Calculated properties

With r²SCAN+D4, we obtain for Bi₂OS₂ (Pnma) a volume per atom of 23.8 Å3/atom.